DFT results

r²SCAN+rVV10 predicts that a free-standing (100) film of 6 cation layers cut from rutile (P42/mnm) TiO2 (2×2 cell, with 1 × (3 O replaced by 2 N) on each face per 54 Å² cell) (remark: not checked against measurements) has a change from the bulk in the spacing between cation layers 1 and 2 (counted from the face with the higher vacuum level) of 0.2 %, a change from the bulk in the spacing between cation layers 2 and 3 (counted from the face with the higher vacuum level) of 2.0 %, a change from the bulk in the spacing between cation layers 3 and 4 (counted from the face with the higher vacuum level) of 0.0 %, a change from the bulk in the spacing between cation layers 4 and 5 (counted from the face with the higher vacuum level) of 1.7 % and a change from the bulk in the spacing between cation layers 5 and 6 (counted from the face with the higher vacuum level) of 0.2 %.